DFT results

Compound, Symmetry, System, Theory, Remark, Result, experimental value
hexagonal Ge₃C, P6₃mc, "neutral Ge antisite on the C site (Ge_{C}), 32-atom cell, C-rich", PET-MAD-S 1.6 (machine-learned potential), -, formation energy -2.07 eV, -
rhombohedral ZrNbC₂, R3̄m, "neutral Zr-site vacancy (V_{Zr}), 28-atom cell", r2SCAN meta-GGA, -, mean outward shift of the defect site's first shell of neighbours 0.065 Å; largest shift of a host atom 0.093 Å, -
orthorhombic ordered Mg₀.₂₅Zn₀.₇₅O, Amm2, "neutral Zn antisite on the Mg site (Zn_{Mg}), 32-atom cell, from the pure elements", MACE-MPA-0 (machine-learned potential), -, formation energy 2.40 eV, -
orthorhombic TiSiO₄, Cmmm, -, r2SCAN meta-GGA, -, mean electronic relative permittivity 5.147; long-wavelength refractive index (mean over directions) 2.269, -
cubic LaH₂, -, -, r2SCAN+D3(BJ), -, density of states within about 0.4 eV of the Fermi level 0.297 states/eV per atom, -
orthorhombic ordered Cd₀.₅Zn₀.₅O, Pmm2, "neutral Zn-site vacancy (V_{Zn}), under +1% of biaxial strain in the (100) plane (on the ordered crystal's own axes), 32-atom cell", DFT (PBE), -, mean outward shift of the defect site's first shell of neighbours 0.442 Å; largest shift of a host atom 0.480 Å, -
FeW3, Fm-3m, -, DFT (PBEsol), -, density of states within about 0.4 eV of the Fermi level 0.755 states/eV per atom; spin polarisation near the Fermi level 25.39 %; shear modulus (Hill average) 118.5 GPa; Young's modulus (Hill average) 312.6 GPa; highest zone-centre vibration of the computed cell 207.3 cm⁻¹; largest spin moment on one atom 1.846 μB, -
AgCu, -, "(001)-cut slab, about 9 Å thick, with Ir for the outermost Ag", optB86b-vdW, "doubtful: the average over energy may be far from the value at the Fermi level itself, and can even change the other way", density of states within about 0.2 eV of the Fermi level 0.652 states/eV per atom, -
rock-salt BaO, -, -, r2SCAN meta-GGA, -, computed band gap 2.38 eV, band gap 4.2 eV (single crystal)
Hf₂ZrSe₃S₂Te, -, 2D sheet, DFT (PBE), -, electron affinity 4.99 eV, -
orthorhombic SrZrGaSb(0 1 0) surface, Amm2, 6.3 Å film, DFT (PBE), -, surface energy 0.92 J/m², -
trigonal Si₆GeC₅, P31m, -, r2SCAN meta-GGA, -, lattice constant a 5.556 Å; lattice constant c 5.276 Å, -
trigonal ordered In₀.₅Ga₀.₅Se, P3̄m1, "2D sheet, 3 layers", PBE+D3(BJ), doubtful, ionization potential 5.54 eV, -
rhombohedral MnBi₂Te₄, R3̄m, "2D sheet, 1 layer", PBE+U, -, largest spin moment on one atom 4.494 μB, -
InSc2GaAl2N6, Cm, -, DFT (PBE), -, mean electron effective mass 0.32 electron masses, -
alpha-Ta₂C(101̄0) surface, -, 8.0 Å film, DFT (PBEsol), -, density of states within about 0.2 eV of the Fermi level 0.844 states/eV per atom, -